Simulation summary

Within rev-vdW-DF2, the reaction Ru(EtCp)(dmpd)* → Ru(dmpd)* + (EtCp)* on Ru(0001) precovered with 5.0 O per nm² (1.59 nm² cell, dmpd: 2,4-dimethylpentadienyl) (remark: this method missed its lab check on clean surfaces' barriers; the saddle is mainly another motion than the bond's breaking; the clean surface's value is doubtful) is found to have an energy of the transition state less that on the clean surface, both relative to the gas of 0.90 eV.